formula  symmetry  case  experimental value  theory  ΘD (elastic) [K]
AlNi  R-3m  -  -  DFT (PBEsol)  488.9
hexagonal VB2  -  at 15 GPa  VB2 (P6/mmm) at ambient pressure: Debye temperature 810 K (calorimetric, low temperature, acoustic modes only convention, low-temperature heat capacity)  DFT (PBE)  1202
trigonal CdBeSSe  No. 156  -  -  DFT (PBEsol)  282.7
trigonal LuYO3  No. 156  -  -  DFT (PBEsol)  349.4